Q: What does hybrid DFT (HSE06) give for the V_Si–Cl_C complex in 4H-carborundum (4H polytype, charge +1, spin 1, on the hexagonal site of Si and the quasi-cubic site of C, about Cs symmetry, nucleus: C with 3 Si at 1.82 to 1.83 Å, 3.33 Å from the atom with the most spin)?
A: The isotropic ¹³C hyperfine coupling a is 56.4 MHz, the axial ¹³C hyperfine coupling b (A∥ = a + 2b) is 19.1 MHz, the net spin on the atom (in its Voronoi cell) is 0.440 electrons, the net s spin on the atom (in its PAW sphere) is 0.023 electrons and the net p spin on the atom (in its PAW sphere) is 0.222 electrons.